Calculated properties

DFT (r2SCAN) run on Ba3(AsO4)2 (R-3m, rhombohedral) finished: formation enthalpy = -2.52 eV per atom; vs measured: formation enthalpy = -3421 kJ/mol, or -2.727 eV/atom (298 K)